Calculated properties

| compound | theory | remark | activation energy Q for diffusion parallel to [1-10], incl. any defect formation [eV] | activation energy Q for diffusion parallel to [11-4], incl. any defect formation [eV] | activation energy difference relative to bulk diffusion, along the easiest direction [eV] | Q_gb − Q_v + E_seg (minimum over directions, E_seg < 0 for segregation) [eV] |
|---|---|---|---|---|---|---|
| diffusion of sulfur atoms along the Σ9 coincidence-site-lattice symmetric tilt boundary (221)[1-10] in fcc copper | r2SCAN | this method missed its lab check | 0.66 | 0.99 | -0.81 | -1.56 |